Calculated properties

Formula  Symmetry  Functional  Total magnetic moment per atom [μB per atom]
NaLaCu2F8  I422  r²SCAN  0.00
CoNi2  I4/mmm  r²SCAN  1.09
CdNpVO6  C2/c  r²SCAN  0.00
Mn3NiN antiperovskite  -  r²SCAN  0.00
Co12P7  P-6  r²SCAN  0.00
HfCoRhAl  F-43m  r²SCAN  0.00
YNi4Zn  P-6m2  r²SCAN  0.04
Na2CdMnCl6  R3  r²SCAN+U  0.00
PbBeCrF6  P1  r²SCAN+U  0.00
WCrMn  Imma  r²SCAN  0.00
CoRuP  Pnma  r²SCAN  0.55
Ba2Cu2F7  P-1  r²SCAN+U  0.09